- H/O/TiN(111) with a full O layer on the next-layer N sites and an H:O ratio of 1:3, H sitting on O, reaction O-H* + HfCp2Me2 → O-Hf(C5H5)Me2* + CpH (HfCp2Me2 = bis(cyclopentadienyl)dimethylhafnium), at a gas pressure of 10 Pa, in a 0.93 nm² simulation cell: transition-state theory on r2SCAN+rVV10 (remark: this method missed its lab check on sticking probabilities; a lower path may exist; a structure isn't fully relaxed; crowded by its periodic images; the path was followed in a higher electronic state; the saddle may be that of another motion; with estimated vibrations) log10 of the prefactor of the reaction from the adsorbed state in s⁻¹ (250 °C) 12.9, log10 of the rate constant of the reaction from the adsorbed state in s⁻¹ (250 °C) -3.8
- dried amorphous SiO2, with strained, exposed Si and 1.4 free OH per nm², reaction SnCl4 → SnCl3* + Cl*, 1.45 nm² cell, gas at 10 Pa: transition-state theory on r2SCAN+rVV10 (remark: this method missed its lab check on sticking probabilities; an unconfirmed saddle; one patch of a glass that a learned potential made; the slab has a lower form; with estimated vibrations) log10 of the prefactor of the reaction from the adsorbed state in s⁻¹ (250 °C) 13.1, log10 of the rate constant of the reaction from the adsorbed state in s⁻¹ (250 °C) 6.9
- clean (0001) facet of Ru, reaction [C4H9S]* + MoCl5 → Cl* + [C4H9S]MoCl4 at a full inhibitor layer of butanethiol (bound by BuSH → C4H9S* + ½ H2; 5.7 per nm²), less one molecule per cell,, at a gas pressure of 10 Pa, in a 1.57 nm² simulation cell: transition-state theory on r2SCAN+rVV10 (remark: not checked against measurements; from a constrained structure, not a true saddle; the adsorbed precursor is ionized, so this holds only at about one per cell; the top may be a constrained point on the way into the layer; with estimated vibrations) log10 of the prefactor of the reaction from the adsorbed state in s⁻¹ (400 °C) 12.2, log10 of the rate constant of the reaction from the adsorbed state in s⁻¹ (400 °C) 8.4
- amorphous Al₂O₃ with 7.2 OH/nm², reaction O-[C3H7Cl2Si]* + MoO2Cl2 → O-MoOCl2(O[C3H7Cl2Si])* at a full inhibitor layer of trichloro(propyl)silane (bound by Si(nPr)Cl3 + H* → SiC3H7Cl2* + HCl; 2.7 per nm²), at a gas pressure of 10 Pa, in a 1.11 nm² simulation cell: transition-state theory on r2SCAN+rVV10 (remark: not checked against measurements; an unconfirmed saddle; one patch of a glass that a learned potential made; the slab has a lower form; with estimated vibrations) log10 of the prefactor of the reaction from the adsorbed state in s⁻¹ (400 °C) 11.4, log10 of the rate constant of the reaction from the adsorbed state in s⁻¹ (400 °C) 3.9
- clean (110) facet of W, reaction Hf(OiPr)4 → Hf(OiPr)3* + OiPr* (Hf(OiPr)4 = tetraisopropoxohafnium) at a full inhibitor layer of acetic acid (bound by AcOH → C2H3O2* + ½ H2; 7.4 per nm²), less one molecule per cell,, at a gas pressure of 10 Pa, in a 1.48 nm² simulation cell: transition-state theory on r2SCAN+rVV10 (remark: not checked against measurements; a higher saddle may lie on the way; the inhibitors move aside, over an unknown barrier; with estimated vibrations) log10 of the prefactor of the reaction from the adsorbed state in s⁻¹ (250 °C) 10.3, log10 of the rate constant of the reaction from the adsorbed state in s⁻¹ (250 °C) -22.6
- clean (110) facet of Mo, reaction TaCl5 → TaCl4* + Cl* at a full inhibitor layer of (dimethylamino)trimethylsilane (bound by SiMe3(NMe2) → SiC5H14N* + ½ H2; 2.0 per nm²), less one molecule per cell,, at a gas pressure of 10 Pa, in a 1.54 nm² simulation cell: transition-state theory on r2SCAN+rVV10 (remark: not checked against measurements; with estimated vibrations) log10 of the prefactor of the reaction from the adsorbed state in s⁻¹ (400 °C) 13.2, log10 of the rate constant of the reaction from the adsorbed state in s⁻¹ (400 °C) 12.6
- amorphous Si3N4 with 4.3 NH2 and 4.3 NH per nm², reaction Ru(tmm)(CO)3 → Ru(tmm)(CO)2* + CO (Ru(tmm)(CO)3 = tricarbonyl(trimethylenemethane)ruthenium) at a full inhibitor layer of butyltrihydroxysilane (bound by Si(nBu)(OH)3 + NH2* → SiC4H11O3* + NH3; 3.4 per nm²), 1.16 nm² cell, gas at 10 Pa: transition-state theory on r2SCAN+rVV10 (remark: not checked against measurements; from a constrained structure, not a true saddle; its edge-sharing tetrahedra may be unusually reactive; one patch of a glass that a learned potential made; the slab has a lower form; with estimated vibrations) log10 of the prefactor of the reaction from the adsorbed state in s⁻¹ (250 °C) 13.5, log10 of the rate constant of the reaction from the adsorbed state in s⁻¹ (250 °C) -29.0
- amorphous HfO₂ with 6.7 OH/nm², reaction O-H* + HfCp(NMe2)3 → O-Hf(C5H5)(NMe2)2* + HNMe2 (HfCp(NMe2)3 = (cyclopentadienyl)tris(dimethylamido)hafnium), at a gas pressure of 10 Pa, in a 1.19 nm² simulation cell: transition-state theory on r2SCAN+rVV10 (remark: this method missed its lab check on sticking probabilities; a lower path may exist; includes a rearrangement of the surface; one patch of a glass that a learned potential made) log10 of the prefactor of the reaction from the adsorbed state in s⁻¹ (250 °C) 12.5, log10 of the rate constant of the reaction from the adsorbed state in s⁻¹ (250 °C) 12.9
- clean (111) facet of Cu, reaction [C2H5O]* + HfCl4 → Cl* + [C2H5O]HfCl3 at a full inhibitor layer of ethanol (bound by EtOH → C2H5O* + ½ H2; 4.7 per nm²), at a gas pressure of 10 Pa, in a 1.48 nm² simulation cell: transition-state theory on r2SCAN+rVV10 (remark: not checked against measurements; a lower path may exist; from a constrained structure, not a true saddle; the top may be a constrained point on the way into the layer; with estimated vibrations) log10 of the prefactor of the reaction from the adsorbed state in s⁻¹ (250 °C) 13.6, log10 of the rate constant of the reaction from the adsorbed state in s⁻¹ (250 °C) 10.2